Relaxed structures from a DFT study of these cases:
- a 2-atom Re cluster on bare CoSi2(111), ending in a Si-Co-Si trilayer
- a single Re adatom on bare CoSi2(111), ending in a Si-Co-Si trilayer
- a 3-atom Re cluster on bare CoSi2(111), ending in a Si-Co-Si trilayer
- a 4-atom Re cluster on bare CoSi2(111), ending in a Si-Co-Si trilayer
- a 5-atom Re cluster on bare CoSi2(111), ending in a Si-Co-Si trilayer
- a 6-atom Re cluster on bare CoSi2(111), ending in a Si-Co-Si trilayer

They can include metastable forms and reference structures, such as a clean host or a free molecule. Learned potentials proposed many of the starting structures, and made any amorphous part.

A slab (Co27Re5Si54, net moment 1.8 μB), relaxed in RPBE with the first 27 atoms held:
86
Lattice="11.2586 0 0 -5.6293 9.7502 0 0 0 26.1" pbc="T T F"
Si 0 0 2
Si 3.753 0 2
Si 7.506 0 2
Si -1.876 3.25 2
Si 1.876 3.25 2
Si 5.629 3.25 2
Si -3.753 6.5 2
Si 0 6.5 2
Si 3.753 6.5 2
Co 0 2.167 2.766
Co 3.753 2.167 2.766
Co 7.506 2.167 2.766
Co -1.876 5.417 2.766
Co 1.876 5.417 2.766
Co 5.629 5.417 2.766
Co -3.753 8.667 2.766
Co 0 8.667 2.766
Co 3.753 8.667 2.766
Si 1.876 1.083 3.532
Si 5.629 1.083 3.532
Si 9.382 1.083 3.532
Si 0 4.333 3.532
Si 3.753 4.333 3.532
Si 7.506 4.333 3.532
Si -1.876 7.584 3.532
Si 1.876 7.584 3.532
Si 5.629 7.584 3.532
Si -1.859 5.407 5.018
Si -0.029 2.18 5.06
Si 3.751 2.167 5.069
Si 7.535 2.178 5.057
Si 1.85 5.435 5.06
Si 5.658 5.435 5.068
Si -3.754 8.633 5.068
Si 0.005 8.636 5.057
Si 3.751 8.668 5.064
Co 1.848 1.073 5.889
Co 5.653 1.07 5.885
Co -0.03 4.35 5.935
Co 3.747 4.362 5.889
Co 7.561 4.355 5.916
Co -1.867 7.525 5.916
Co 9.381 1.089 5.983
Co 1.871 7.582 5.983
Co 5.626 7.585 5.984
Si 1.843 3.27 6.699
Si 5.665 3.275 6.653
Si -1.88 9.707 6.653
Si -1.865 3.242 6.833
Si 0.013 6.494 6.833
Si 3.748 6.548 6.792
Si 7.498 6.505 6.807
Si 1.913 9.729 6.79
Si 5.585 9.731 6.792
Si 1.769 1.031 8.12
Si 5.747 1.015 8.137
Si 3.745 4.452 8.12
Si 7.547 4.342 8.248
Si -1.863 7.543 8.248
Si 9.362 1.064 8.329
Si -0.007 4.337 8.269
Si 1.883 7.611 8.329
Si 5.594 7.604 8.341
Si 3.776 2.153 9.025
Co 5.684 3.28 8.96
Co -1.875 9.688 8.96
Co 1.863 3.258 9.069
Co 9.384 3.218 9.231
Co 0.029 6.514 9.231
Co 7.501 6.503 9.171
Co 7.47 0.02 9.257
Co 0.02 0.059 9.258
Co 3.712 6.454 9.258
Si -1.885 5.422 9.799
Si 3.751 8.668 9.813
Si 7.484 2.213 10.017
Si 5.712 5.451 9.962
Si -3.741 8.578 9.962
Si -0.052 8.663 10.016
Si -0.052 2.216 10.153
Si 1.808 5.437 10.153
Re 2.225 1.183 10.703
Re 5.213 1.324 10.743
Re 3.841 3.982 10.703
Re 1.504 3.465 11.688
Re 3.596 2.257 12.481

A slab (Co27Re6Si54), relaxed in r2SCAN+rVV10 with the first 27 atoms held:
87
Lattice="11.2586 0 0 -5.6293 9.7502 0 0 0 26.1" pbc="T T F"
Si 0 0 2
Si 3.753 0 2
Si 7.506 0 2
Si -1.876 3.25 2
Si 1.876 3.25 2
Si 5.629 3.25 2
Si -3.753 6.5 2
Si 0 6.5 2
Si 3.753 6.5 2
Co 0 2.167 2.766
Co 3.753 2.167 2.766
Co 7.506 2.167 2.766
Co -1.876 5.417 2.766
Co 1.876 5.417 2.766
Co 5.629 5.417 2.766
Co -3.753 8.667 2.766
Co 0 8.667 2.766
Co 3.753 8.667 2.766
Si 1.876 1.083 3.532
Si 5.629 1.083 3.532
Si 9.382 1.083 3.532
Si 0 4.333 3.532
Si 3.753 4.333 3.532
Si 7.506 4.333 3.532
Si -1.876 7.584 3.532
Si 1.876 7.584 3.532
Si 5.629 7.584 3.532
Si -0.009 2.154 5.024
Si 3.753 2.16 5.027
Si 7.516 2.154 5.024
Si -1.876 5.405 5.026
Si 1.873 5.427 5.025
Si 5.634 5.427 5.025
Si -3.763 8.648 5.027
Si 0.012 8.648 5.027
Si 3.754 8.663 5.037
Co 1.871 1.068 5.84
Co 5.636 1.069 5.84
Co 0.001 4.324 5.837
Co 3.754 4.347 5.839
Co 7.507 4.324 5.837
Co -1.876 7.574 5.841
Co 9.383 1.087 5.885
Co 1.88 7.579 5.889
Co 5.628 7.579 5.889
Si 1.862 3.25 6.616
Si 5.646 3.25 6.616
Si -1.875 3.263 6.648
Si -3.744 6.489 6.639
Si -0.007 6.489 6.638
Si -1.875 9.723 6.636
Si 3.754 6.521 6.689
Si 1.9 9.738 6.685
Si 5.607 9.738 6.685
Si 1.857 1.046 8.026
Si 5.65 1.046 8.026
Si 3.753 4.332 8.011
Si 0.008 4.316 8.103
Si 7.499 4.316 8.103
Si -1.876 7.575 8.117
Si 9.383 1.057 8.171
Si 1.898 7.596 8.189
Si 5.609 7.596 8.189
Co 0 6.484 8.943
Co 7.507 6.483 8.943
Co 1.873 3.228 8.958
Co 5.634 3.228 8.958
Co -1.876 3.262 8.965
Co -1.876 9.699 8.963
Co 0.002 0.03 9.063
Co 7.506 0.029 9.062
Co 3.753 6.464 9.072
Si 3.754 2.114 9.46
Si -1.875 5.429 9.49
Si 3.754 8.664 9.566
Si -3.744 8.519 9.746
Si -0.006 8.519 9.745
Si -0.157 2.281 9.877
Si 7.665 2.28 9.877
Si 1.678 5.455 9.851
Si 5.829 5.455 9.85
Re 1.864 1.106 10.497
Re 5.644 1.107 10.497
Re 3.754 4.335 10.465
Re 1.544 3.384 11.452
Re 5.959 3.381 11.453
Re 3.751 2.276 11.942

A slab (Co27Re6Si54, net moment 0.9 μB), relaxed in r2SCAN+rVV10 with the first 27 atoms held:
87
Lattice="11.2586 0 0 -5.6293 9.7502 0 0 0 26.1" pbc="T T F"
Si 0 0 2
Si 3.753 0 2
Si 7.506 0 2
Si -1.876 3.25 2
Si 1.876 3.25 2
Si 5.629 3.25 2
Si -3.753 6.5 2
Si 0 6.5 2
Si 3.753 6.5 2
Co 0 2.167 2.766
Co 3.753 2.167 2.766
Co 7.506 2.167 2.766
Co -1.876 5.417 2.766
Co 1.876 5.417 2.766
Co 5.629 5.417 2.766
Co -3.753 8.667 2.766
Co 0 8.667 2.766
Co 3.753 8.667 2.766
Si 1.876 1.083 3.532
Si 5.629 1.083 3.532
Si 9.382 1.083 3.532
Si 0 4.333 3.532
Si 3.753 4.333 3.532
Si 7.506 4.333 3.532
Si -1.876 7.584 3.532
Si 1.876 7.584 3.532
Si 5.629 7.584 3.532
Si 0.001 2.148 5.029
Si 3.753 2.163 5.019
Si 7.506 2.162 5.019
Si -1.867 5.419 5.036
Si 1.869 5.419 5.035
Si 5.63 5.416 5.024
Si -3.744 8.677 5.024
Si 0.001 8.676 5.016
Si 3.746 8.677 5.024
Co 5.631 7.581 5.823
Co 1.897 1.083 5.862
Co 5.63 1.085 5.861
Co 9.363 1.084 5.862
Co 0.002 4.312 5.862
Co 3.751 4.327 5.865
Co 7.51 4.327 5.865
Co -1.864 7.604 5.855
Co 1.868 7.604 5.855
Si 0.001 0.021 6.63
Si -3.724 6.517 6.629
Si 0.002 6.489 6.606
Si 3.728 6.517 6.63
Si -1.856 3.233 6.668
Si 1.859 3.233 6.668
Si 5.631 3.262 6.654
Si -1.89 9.744 6.681
Si 1.892 9.744 6.681
Si 5.63 1.121 8.011
Si 5.631 7.624 8.02
Si 1.884 1.068 8.142
Si 9.376 1.069 8.142
Si 3.726 4.311 8.064
Si 7.534 4.312 8.064
Si -1.889 7.613 8.132
Si 1.891 7.613 8.132
Si 0.001 4.288 8.153
Co 0 0 8.935
Co -3.736 6.531 8.939
Co 0.001 6.468 8.885
Co 3.738 6.532 8.941
Co 1.889 3.209 9.024
Co 9.372 3.21 9.024
Co 3.755 0.014 9.092
Co 7.504 0.014 9.092
Co 5.629 3.249 9.073
Si 5.631 5.452 9.392
Si 0.001 2.135 9.507
Si -1.763 5.46 9.69
Si 1.764 5.459 9.692
Si -3.719 8.729 9.686
Si 3.719 8.73 9.688
Si -0.001 8.364 9.825
Si 3.473 2.066 10.162
Si 7.789 2.062 10.163
Re 5.629 0.904 10.356
Re 5.629 7.574 10.55
Re 3.787 4.432 10.562
Re 7.475 4.429 10.561
Re 5.631 2.999 11.543
Re 5.633 5.574 11.875

A slab (Co27Re6Si54, net moment 0.9 μB), relaxed in r2SCAN+rVV10 with the first 27 atoms held:
87
Lattice="11.2586 0 0 -5.6293 9.7502 0 0 0 26.1" pbc="T T F"
Si 0 0 2
Si 3.753 0 2
Si 7.506 0 2
Si -1.876 3.25 2
Si 1.876 3.25 2
Si 5.629 3.25 2
Si -3.753 6.5 2
Si 0 6.5 2
Si 3.753 6.5 2
Co 0 2.167 2.766
Co 3.753 2.167 2.766
Co 7.506 2.167 2.766
Co -1.876 5.417 2.766
Co 1.876 5.417 2.766
Co 5.629 5.417 2.766
Co -3.753 8.667 2.766
Co 0 8.667 2.766
Co 3.753 8.667 2.766
Si 1.876 1.083 3.532
Si 5.629 1.083 3.532
Si 9.382 1.083 3.532
Si 0 4.333 3.532
Si 3.753 4.333 3.532
Si 7.506 4.333 3.532
Si -1.876 7.584 3.532
Si 1.876 7.584 3.532
Si 5.629 7.584 3.532
Si -0.001 2.175 5.034
Si 3.75 2.179 5.037
Si 7.507 2.166 5.029
Si -1.872 5.428 5.031
Si 1.874 5.433 5.044
Si 5.63 5.426 5.033
Si -3.757 8.669 5.043
Si -0.003 8.653 5.038
Si 3.756 8.659 5.034
Co 1.875 1.106 5.847
Co 5.627 1.077 5.842
Co -0.006 4.343 5.839
Co 7.507 4.344 5.834
Co 3.751 4.352 5.841
Co 9.377 1.081 5.852
Co -1.88 7.577 5.862
Co 1.881 7.592 5.865
Co 5.618 7.574 5.866
Si -1.863 3.264 6.628
Si 1.866 3.275 6.613
Si 5.605 3.261 6.596
Si 0.001 6.507 6.643
Si -5.612 9.741 6.632
Si -1.907 9.743 6.63
Si -3.763 6.521 6.661
Si 3.741 6.508 6.667
Si 1.877 9.733 6.656
Si 5.63 1.032 8.032
Si 9.428 1.057 8.049
Si 7.498 4.344 8.027
Si 1.868 1.084 8.12
Si -0.025 4.359 8.119
Si 3.765 4.356 8.111
Si -1.908 7.588 8.152
Si 1.882 7.617 8.154
Si 5.646 7.593 8.155
Co 5.625 3.238 8.93
Co 1.863 3.324 8.918
Co 3.733 0.019 8.968
Co 7.51 0 9.03
Co -1.866 3.26 8.969
Co -0.007 6.525 8.957
Co 3.762 6.519 9
Co 7.478 6.456 9.026
Co -5.598 9.748 8.955
Si 7.508 2.191 9.473
Si 1.855 5.467 9.53
Si -3.748 8.653 9.502
Si 0.135 2.203 9.683
Si 3.506 2.195 9.729
Si -1.76 5.493 9.749
Si -0.042 8.579 9.733
Si 5.511 5.434 9.808
Si 3.797 8.609 9.772
Re 9.409 1.149 10.529
Re 5.515 1.177 10.489
Re 7.56 4.344 10.595
Re 5.117 3.492 11.463
Re 7.447 1.698 11.927
Re 6.945 3.838 12.865

A slab (Co27Re6Si54, net moment 4.1 μB), relaxed in r2SCAN+rVV10 with the first 27 atoms held:
87
Lattice="11.2586 0 0 -5.6293 9.7502 0 0 0 26.1" pbc="T T F"
Si 0 0 2
Si 3.753 0 2
Si 7.506 0 2
Si -1.876 3.25 2
Si 1.876 3.25 2
Si 5.629 3.25 2
Si -3.753 6.5 2
Si 0 6.5 2
Si 3.753 6.5 2
Co 0 2.167 2.766
Co 3.753 2.167 2.766
Co 7.506 2.167 2.766
Co -1.876 5.417 2.766
Co 1.876 5.417 2.766
Co 5.629 5.417 2.766
Co -3.753 8.667 2.766
Co 0 8.667 2.766
Co 3.753 8.667 2.766
Si 1.876 1.083 3.532
Si 5.629 1.083 3.532
Si 9.382 1.083 3.532
Si 0 4.333 3.532
Si 3.753 4.333 3.532
Si 7.506 4.333 3.532
Si -1.876 7.584 3.532
Si 1.876 7.584 3.532
Si 5.629 7.584 3.532
Si -0.007 2.154 5.038
Si 3.757 2.158 5.035
Si 7.501 2.169 5.044
Si -1.893 5.421 5.039
Si 1.875 5.416 5.033
Si 5.646 5.419 5.036
Si -3.771 8.663 5.041
Si -0.008 8.678 5.036
Si 3.762 8.685 5.035
Co 1.873 1.068 5.836
Co -0.016 4.329 5.825
Co 3.768 4.336 5.835
Co -1.897 7.597 5.835
Co 1.882 7.6 5.834
Co 5.618 1.082 5.887
Co 9.384 1.088 5.881
Co 7.508 4.337 5.885
Co 5.615 7.578 5.866
Si 1.868 3.233 6.578
Si -0.028 6.512 6.575
Si 3.745 6.503 6.64
Si 7.496 6.512 6.647
Si 5.628 9.745 6.645
Si 3.745 0.002 6.657
Si 7.498 0.038 6.672
Si 5.652 3.237 6.674
Si 9.367 3.247 6.67
Si -0.03 4.318 8.048
Si 3.798 4.293 8.023
Si 1.858 7.652 8.023
Si 1.889 1.063 8.111
Si -1.893 7.61 8.111
Si 5.652 1.102 8.182
Si 9.361 1.099 8.18
Si 7.505 4.314 8.182
Si 5.575 7.555 8.155
Co 1.908 3.217 8.886
Co -0.018 6.552 8.881
Co 3.758 0.007 9.004
Co 7.495 0.017 9.038
Co 5.633 3.243 9.044
Co -3.768 6.524 8.963
Co 3.706 6.48 8.978
Co 5.636 9.734 8.96
Co -1.819 3.289 9.102
Si -3.759 8.675 9.536
Si 0.017 2.107 9.624
Si 7.536 2.19 9.6
Si -1.926 5.471 9.626
Si 1.543 5.231 9.695
Si 3.762 2.068 9.822
Si 5.752 5.451 9.767
Si -0.082 8.732 9.817
Si 3.833 8.774 9.765
Re 3.656 4.422 10.459
Re 1.902 7.463 10.459
Re 1.47 3.152 11.386
Re -0.808 3.873 11.353
Re -0.291 6.207 11.387
Re 1.917 5.446 12.133

A slab (Co27Re6Si54, net moment 0.9 μB), relaxed in r2SCAN+rVV10 with the first 27 atoms held:
87
Lattice="11.2586 0 0 -5.6293 9.7502 0 0 0 26.1" pbc="T T F"
Si 0 0 2
Si 3.753 0 2
Si 7.506 0 2
Si -1.876 3.25 2
Si 1.876 3.25 2
Si 5.629 3.25 2
Si -3.753 6.5 2
Si 0 6.5 2
Si 3.753 6.5 2
Co 0 2.167 2.766
Co 3.753 2.167 2.766
Co 7.506 2.167 2.766
Co -1.876 5.417 2.766
Co 1.876 5.417 2.766
Co 5.629 5.417 2.766
Co -3.753 8.667 2.766
Co 0 8.667 2.766
Co 3.753 8.667 2.766
Si 1.876 1.083 3.532
Si 5.629 1.083 3.532
Si 9.382 1.083 3.532
Si 0 4.333 3.532
Si 3.753 4.333 3.532
Si 7.506 4.333 3.532
Si -1.876 7.584 3.532
Si 1.876 7.584 3.532
Si 5.629 7.584 3.532
Si -0.004 2.174 5.025
Si 3.751 2.165 5.025
Si 7.506 2.178 5.029
Si -1.881 5.43 5.031
Si 1.868 5.426 5.024
Si 5.625 5.426 5.025
Si -0.002 8.648 5.032
Si -3.76 8.656 5.026
Si 3.752 8.667 5.036
Co 5.629 1.07 5.847
Co -0.003 4.341 5.843
Co 3.745 4.341 5.839
Co 7.499 4.35 5.844
Co 1.877 1.079 5.856
Co 9.378 1.105 5.852
Co -1.888 7.586 5.869
Co 1.874 7.572 5.868
Co 5.637 7.57 5.87
Si -1.877 3.274 6.632
Si 1.851 3.261 6.639
Si 5.645 3.256 6.607
Si 1.9 9.737 6.645
Si 5.604 9.734 6.644
Si -3.749 6.502 6.685
Si -0.012 6.501 6.664
Si 3.756 6.514 6.674
Si -1.886 9.725 6.668
Si 5.621 1.026 8.036
Si 3.754 4.34 8.035
Si 1.824 1.051 8.053
Si 9.383 1.078 8.124
Si 0.019 4.357 8.12
Si 7.486 4.353 8.112
Si -1.886 7.612 8.157
Si 1.901 7.583 8.155
Si 5.605 7.59 8.157
Co 5.627 3.231 8.938
Co -1.871 3.322 8.934
Co 7.518 0.011 8.984
Co 1.857 3.255 8.977
Co 3.772 6.449 9.038
Co -0.001 6.517 8.975
Co 7.489 6.515 9.016
Co -1.89 9.744 9.04
Co 5.589 9.741 8.966
Si 3.743 2.187 9.481
Si -1.867 5.462 9.547
Si 3.743 8.646 9.512
Si -0.15 2.196 9.693
Si 0.028 8.568 9.75
Si 7.761 2.183 9.758
Si 5.738 5.426 9.817
Si 1.751 5.483 9.767
Si -3.807 8.601 9.788
Re 1.839 1.148 10.534
Re 5.742 1.171 10.492
Re 3.69 4.335 10.611
Re 6.145 3.48 11.467
Re 3.809 1.683 11.927
Re 4.312 3.823 12.87

A slab (Co27Re6Si54, net moment 2.3 μB), relaxed in r2SCAN+rVV10 with the first 27 atoms held:
87
Lattice="11.2586 0 0 -5.6293 9.7502 0 0 0 26.1" pbc="T T F"
Si 0 0 2
Si 3.753 0 2
Si 7.506 0 2
Si -1.876 3.25 2
Si 1.876 3.25 2
Si 5.629 3.25 2
Si -3.753 6.5 2
Si 0 6.5 2
Si 3.753 6.5 2
Co 0 2.167 2.766
Co 3.753 2.167 2.766
Co 7.506 2.167 2.766
Co -1.876 5.417 2.766
Co 1.876 5.417 2.766
Co 5.629 5.417 2.766
Co -3.753 8.667 2.766
Co 0 8.667 2.766
Co 3.753 8.667 2.766
Si 1.876 1.083 3.532
Si 5.629 1.083 3.532
Si 9.382 1.083 3.532
Si 0 4.333 3.532
Si 3.753 4.333 3.532
Si 7.506 4.333 3.532
Si -1.876 7.584 3.532
Si 1.876 7.584 3.532
Si 5.629 7.584 3.532
Si -0.002 2.153 5.029
Si 3.76 2.157 5.028
Si 7.506 2.167 5.036
Si -1.889 5.421 5.028
Si 1.874 5.415 5.028
Si 5.649 5.42 5.027
Si -3.769 8.657 5.027
Si -0.005 8.678 5.028
Si 3.765 8.682 5.028
Co 1.879 1.062 5.837
Co -0.011 4.327 5.831
Co 3.769 4.335 5.834
Co -1.893 7.596 5.837
Co 1.887 7.596 5.834
Co 5.622 1.079 5.885
Co 9.391 1.088 5.882
Co 7.514 4.339 5.882
Co 5.62 7.578 5.87
Si 1.876 3.228 6.585
Si -0.019 6.511 6.585
Si 3.752 6.499 6.648
Si 3.752 -0.001 6.671
Si 7.509 0.035 6.677
Si 5.662 3.235 6.676
Si 9.374 3.245 6.678
Si -3.757 6.511 6.66
Si -5.622 9.741 6.661
Si -0.03 4.316 8.05
Si 3.805 4.287 8.024
Si 1.863 7.652 8.024
Si 1.891 1.059 8.109
Si -1.89 7.607 8.109
Si 5.657 1.099 8.177
Si 9.37 1.098 8.178
Si 7.512 4.315 8.178
Si 5.575 7.552 8.155
Co 1.918 3.212 8.888
Co -0.012 6.555 8.888
Co 3.761 0.005 9.01
Co 7.506 0.015 9.036
Co 5.643 3.242 9.036
Co -3.764 6.524 8.971
Co 3.709 6.474 8.983
Co -5.613 9.728 8.971
Co -1.812 3.287 9.103
Si 0.023 2.1 9.629
Si 7.545 2.189 9.597
Si -1.923 5.47 9.629
Si -3.746 8.671 9.55
Si 1.533 5.218 9.71
Si 3.788 2.072 9.816
Si 5.761 5.443 9.768
Si -0.064 8.744 9.816
Si 3.841 8.767 9.769
Re 3.657 4.427 10.461
Re 1.91 7.453 10.461
Re 1.464 3.147 11.4
Re -0.787 3.879 11.373
Re -0.295 6.194 11.399
Re 1.939 5.453 12.134

A slab (Co27Re6Si54, net moment 1.1 μB), relaxed in RPBE with the first 27 atoms held:
87
Lattice="11.2586 0 0 -5.6293 9.7502 0 0 0 26.1" pbc="T T F"
Si 0 0 2
Si 3.753 0 2
Si 7.506 0 2
Si -1.876 3.25 2
Si 1.876 3.25 2
Si 5.629 3.25 2
Si -3.753 6.5 2
Si 0 6.5 2
Si 3.753 6.5 2
Co 0 2.167 2.766
Co 3.753 2.167 2.766
Co 7.506 2.167 2.766
Co -1.876 5.417 2.766
Co 1.876 5.417 2.766
Co 5.629 5.417 2.766
Co -3.753 8.667 2.766
Co 0 8.667 2.766
Co 3.753 8.667 2.766
Si 1.876 1.083 3.532
Si 5.629 1.083 3.532
Si 9.382 1.083 3.532
Si 0 4.333 3.532
Si 3.753 4.333 3.532
Si 7.506 4.333 3.532
Si -1.876 7.584 3.532
Si 1.876 7.584 3.532
Si 5.629 7.584 3.532
Si -0.008 2.156 5.054
Si 3.753 2.161 5.068
Si 7.513 2.155 5.054
Si -1.876 5.406 5.053
Si 1.876 5.426 5.058
Si 5.63 5.426 5.058
Si -3.764 8.651 5.058
Si 0.011 8.651 5.058
Si 3.753 8.664 5.061
Co 1.867 1.069 5.922
Co 5.638 1.069 5.922
Co 9.382 1.082 5.944
Co 0.003 4.324 5.903
Co 3.753 4.346 5.928
Co 7.503 4.324 5.903
Co -1.877 7.576 5.904
Co 1.883 7.581 5.96
Co 5.623 7.581 5.961
Si -1.876 3.26 6.748
Si 1.861 3.25 6.742
Si 5.645 3.25 6.742
Si -0.005 6.489 6.741
Si 7.511 6.489 6.741
Si -1.876 9.725 6.748
Si 3.753 6.52 6.802
Si 1.901 9.74 6.793
Si 5.604 9.74 6.793
Si 1.854 1.05 8.161
Si 5.651 1.049 8.161
Si 0.005 4.319 8.214
Si 3.753 4.335 8.154
Si 7.501 4.318 8.214
Si -1.877 7.576 8.216
Si 9.382 1.059 8.268
Si 1.903 7.605 8.304
Si 5.603 7.605 8.304
Co 1.855 3.232 9.138
Co 5.65 3.232 9.138
Co 9.382 3.244 9.1
Co 0.005 6.491 9.081
Co 7.5 6.491 9.081
Co -1.877 9.693 9.119
Co -0.005 0.05 9.226
Co 7.511 0.05 9.226
Co 3.753 6.464 9.237
Si 3.753 2.113 9.658
Si -1.877 5.426 9.673
Si 3.753 8.668 9.755
Si -3.754 8.514 9.93
Si 0.001 8.515 9.93
Si -0.179 2.308 10.136
Si 7.684 2.307 10.134
Si 1.649 5.461 10.092
Si 5.857 5.46 10.094
Re 1.856 1.102 10.703
Re 5.65 1.103 10.703
Re 3.753 4.335 10.674
Re 1.528 3.412 11.684
Re 5.979 3.412 11.683
Re 3.753 2.269 12.18

A slab (Co27Re6Si54, net moment 0.7 μB), relaxed in RPBE with the first 27 atoms held:
87
Lattice="11.2586 0 0 -5.6293 9.7502 0 0 0 26.1" pbc="T T F"
Si 0 0 2
Si 3.753 0 2
Si 7.506 0 2
Si -1.876 3.25 2
Si 1.876 3.25 2
Si 5.629 3.25 2
Si -3.753 6.5 2
Si 0 6.5 2
Si 3.753 6.5 2
Co 0 2.167 2.766
Co 3.753 2.167 2.766
Co 7.506 2.167 2.766
Co -1.876 5.417 2.766
Co 1.876 5.417 2.766
Co 5.629 5.417 2.766
Co -3.753 8.667 2.766
Co 0 8.667 2.766
Co 3.753 8.667 2.766
Si 1.876 1.083 3.532
Si 5.629 1.083 3.532
Si 9.382 1.083 3.532
Si 0 4.333 3.532
Si 3.753 4.333 3.532
Si 7.506 4.333 3.532
Si -1.876 7.584 3.532
Si 1.876 7.584 3.532
Si 5.629 7.584 3.532
Si -0.005 2.172 5.058
Si 3.751 2.163 5.062
Si 7.503 2.177 5.061
Si -1.878 5.425 5.056
Si 1.871 5.423 5.054
Si 5.625 5.424 5.052
Si 0.005 8.644 5.063
Si -3.76 8.657 5.058
Si 3.75 8.671 5.063
Co 1.875 1.077 5.937
Co 5.628 1.063 5.925
Co 9.374 1.104 5.925
Co -0.003 4.338 5.91
Co 3.751 4.34 5.916
Co 7.5 4.351 5.908
Co -1.882 7.584 5.931
Co 5.628 7.573 5.93
Co 1.883 7.569 5.951
Si 5.648 3.25 6.724
Si -1.881 3.276 6.747
Si 1.855 3.262 6.754
Si -3.752 6.506 6.778
Si -0.008 6.499 6.772
Si 3.763 6.504 6.793
Si -1.888 9.723 6.785
Si 1.9 9.733 6.771
Si 5.598 9.735 6.759
Si 5.631 1.017 8.171
Si 1.82 1.056 8.187
Si 9.375 1.084 8.245
Si 3.767 4.327 8.164
Si 0.02 4.353 8.225
Si 7.482 4.356 8.219
Si -1.883 7.601 8.256
Si 1.918 7.571 8.286
Si 5.597 7.594 8.254
Co 5.645 3.213 9.086
Co -1.874 3.32 9.091
Co 1.857 3.274 9.132
Co 0.006 6.512 9.128
Co 7.473 6.535 9.144
Co 5.583 9.737 9.128
Co 7.517 0.014 9.16
Co 3.806 6.425 9.231
Co -1.893 9.72 9.194
Si 3.732 2.176 9.679
Si -1.881 5.469 9.739
Si 3.739 8.636 9.72
Si -0.154 2.204 9.9
Si 7.737 2.211 9.988
Si 1.752 5.492 9.993
Si -3.815 8.577 10.023
Si 0.032 8.555 9.953
Si 5.818 5.385 10.084
Re 1.829 1.123 10.733
Re 5.705 1.157 10.711
Re 3.722 4.329 10.815
Re 6.087 3.469 11.766
Re 3.76 1.7 12.184
Re 4.261 3.842 13.176
